Calculated properties

## β-gallium sesquioxide, vacancy–vacancy complex (Vac$_{O}$–Vac$_{O}$), charge +1, spin 1/2, on the O site with 3 Ga at a mean 1.91 Å and the O site with 3 Ga at a mean 1.87 Å, about C1 symmetry, nucleus: Ga with 4 O at 1.83 to 1.91 Å, 5.79 Å from the atom with the most spin
HSE06 results
remark: this charge is never the stable one
⁶⁹Ga quadrupolar coupling constant C$_Q$: 22.7 MHz
η$_{EFG}$: 0.31
∫(ρ↑ − ρ↓) dV over the atom's Voronoi cell: 0.004 electrons
s-orbital spin population in the atom's PAW sphere: 0.002 electrons
local p-channel spin population (PAW-sphere projection): 0.002 electrons

## gallium mononitride, Fe–Li complex (Fe$_{Ga}$–Li$_{Ga}$), charge 0, spin 5/2, about C1 symmetry, nucleus: Ga with 4 N at 1.93 to 1.95 Å, 5.54 Å from the atom with the most spin
r²SCAN on HSE06 geometries results
remark: the ground state is unsure; may be spin-contaminated
⁶⁹Ga quadrupolar coupling constant C$_Q$: 12.5 MHz
∫(ρ↑ − ρ↓) dV over the atom's Voronoi cell: -0.007 electrons